Computed values

According to r2SCAN meta-GGA, W substituting for Sc at the Σ5 (210)[001] symmetric tilt grain boundary in L12 Al3Sc (most stable site, one solute atom per 1.12 nm²) has a distance between the tungsten solute and its closest aluminum neighbor of 2.66 Å and a tungsten solute atomic volume from Voronoi analysis of 16.3 Å³.